Calculated properties

Formula; Space group; Case; Method; Result
HfVO4; P2/c; -; r²SCAN; average volume per atom 10.3 A^3/atom
Hg7Cd16RhSe16S8; P1; -; r2SCAN+rVV10; "G 14 GPa; elastic modulus (E) 39 GPa"
BiScO4; P-42_1m; -; HSE; "calculated lowest direct bandgap 1.84 eV; calculated E_g (with SOC) 1.88 eV"
LiPt3; Pm-3m; neutral Pt vacancy (VPt); r2SCAN with the RPA's correction; formation energy of a neutral Pt vacancy including the random phase approximation correction 1.85 eV
ScTe5; Cmcm; (041) slab; r2SCAN+rVV10; γ_surf 0.23 J/m2
NiV2Te2O10; P-1; -; r2SCAN+U; formation energy of a surface O vacancy 2.05 eV
ZrNb2C2; R-3m; -; r²SCAN; "crystallographic density D_x 7.29 g/cm³; energy relative to competing phases 3 meV atom⁻¹; atomisation energy per atom 7.51 eV per atom; DOS at the Fermi level 0.23 per eV per atom"
Mg2GaSbN4; Pmn2_1; (120) slab; r2SCAN+rVV10; γ_surf 1.65 J/m2
Ag4BiZn7In4Te16; I-4; -; HSEsol; calculated band-gap energy 0.00 eV
Mn2Fe3Ge; I4_1/amd; -; r²SCAN; enthalpy of formation 0.00 eV per atom
NaInO2; R-3m; -; r²SCAN; "crystallographic density D_x 5.70 g/cm³; energy relative to competing phases -171 meV atom⁻¹; atomisation energy per atom 4.17 eV per atom"
K2PtTe2; Immm; -; G0W0 from r2SCAN; calculated E_g^QP (G₀W₀) 1.91 eV